| Formula | Space group | System | Method | Remark | Result |
|---|---|---|---|---|---|
| YbPd₂Si | - | film, in (010) orientation,, about 10 Å thick | DFT-PBEsol | doubtful: the average over energy may be far from the value at the Fermi level itself, and can even change the other way | D(E) averaged from about 0.2 eV below to about 0.2 eV above EF 2.773 states/eV per atom |
| IrGeSe | P2₁, #4 | - | PET-OMAD-S (machine-learned potential) | - | E_f -0.44 eV atom⁻¹ |
| TiTaNbRu₃ | P4mm, #99 | - | DFT-PBEsol | - | min. optical phonon freq. at Γ (imag. as negative) 81.55 cm⁻¹ |
| Pt₅Se₉Te | P3m1, #156 | neutral Vac_Se defect (site 2 of 9), 60-atom cell | r²SCAN+D3(BJ) | - | average outward displacement of the defect's nearest neighbors 0.059 angstrom; maximum atomic displacement in the host lattice 0.117 angstrom |
| RhZnSb | F-43m | - | r²SCAN+rVV10+SOC | - | D(E) averaged from about 0.4 eV below to about 0.4 eV above EF 0.520 states/eV per atom |
| Cd₂ZnSe₃ | P3m1, #156 | (112̄0)-oriented surface, 10.5 Å film | hybrid DFT (HSE06) | - | surface energy 0.29 J/m^2 |
| K₂AlH₅ | P4/mmm, #123 | Pb_Al defect, 1 in 4 | DD-PBE0 | - | calculated occupied-unoccupied gap 1.501 eV; total spin moment per cell 0.998 Bohr magnetons; largest local spin magnetic moment μ_spin 0.202 Bohr magnetons |
| La₂PtAs₂ | P6₃/mmc, #194 | (101̄0)-oriented surface, 11.3 Å film | DFT (r2SCAN) | - | D(E) averaged from about 0.2 eV below to about 0.2 eV above EF 0.254 states/eV per atom |
| Pt₇Cu₅ | Pmm2, #25 | - | DFT-PBEsol | - | bulk modulus B0 234 GPa |
| RbScTl₂Cl₆ | R3, #146 | - | DD-r²SCANH | - | calculated maximum gap around the Fermi energy 6.257 eV; calculated occupied-unoccupied gap 6.257 eV |
| MnFe₅ | P6/mmm, #191 | - | MEAM (force field) | doubtful: the cell and its end members may not have kept one structure | mixing enthalpy (reference states: Fe and Mn, both in space group P6/mmm) 10.65 meV/atom |
| Sn₂AsTe | R3m, #160 | (112̄0)-oriented surface, 4.1 Å film | DFT-PBEsol | - | D(E) averaged from about 0.2 eV below to about 0.2 eV above EF 0.295 states/eV per atom |
| In3Ga3Al2P8 | P222 | B substituting for Al, 1 in 4 | hybrid DFT (HSE06) | - | substitution energy 2.07 eV |
| CdGa₄Sb₄S | R3m, #160 | (112̄0)-oriented surface, 4.3 Å film | hybrid DFT (HSE06) | - | conduction band minimum below the vacuum level 3.53 eV |
| Ti₄RhCo | P4/mmm, #123 | (101)-oriented surface, 11.4 Å film | DFT (LDA) | - | D(E) averaged from about 0.2 eV below to about 0.2 eV above EF 0.979 states/eV per atom; largest local spin magnetic moment μ_spin 0.002 Bohr magnetons |
| LaYPo₂ | P4/mmm, #123 | - | r²SCAN+rVV10+SOC | - | mean atomic volume 33.9 Å³ per atom |
| K2Ca2PAs | P4mm | Ge substituting for As, 1 in 4 | DFT-PBEsol | - | substitution energy 2.32 eV |
| MgRh2Zn2 | P4/mbm | (100) surface, 10.3 Å film | r²SCAN+SOC | - | D(E) averaged from about 0.2 eV below to about 0.2 eV above EF 0.411 states/eV per atom |
| Mg₂Rh₅GaB₂ | P4/mbm, #127 | Zn_Ga defect, 1 in 4 | r²SCAN+D3(BJ)-ATM | - | D(E) averaged from about 0.4 eV below to about 0.4 eV above EF 0.280 states/eV per atom |
| PrFeSi | P4/nmm, #129 | (100)-oriented surface, 4.0 Å film | DFT-PBEsol | doubtful | net magnetic moment μ 0.35 μB/atom |
| CrCo₄ | I4/m, #87 | (110)-oriented surface, 11.6 Å film | DFT-PBEsol | doubtful | net magnetic moment μ 0.80 μB/atom |
| SrCa₂Au₃ | P4/mmm, #123 | (101)-oriented surface, 13.8 Å film | DFT-PBEsol | - | electron work function 3.17 eV |
| Nb4GaSb2 | I4/mcm | (101) surface, 4.5 Å film | hybrid DFT (HSE06) | doubtful: it includes the strain energy of another functional's geometry | surface energy 1.61 J/m^2 |
| Y₃Ru₂Ge₄ | C2/m, #12 | (010)-oriented surface, 8.6 Å film | vdW-DF | doubtful: it includes the strain energy of another functional's geometry | surface energy 1.36 J/m^2 |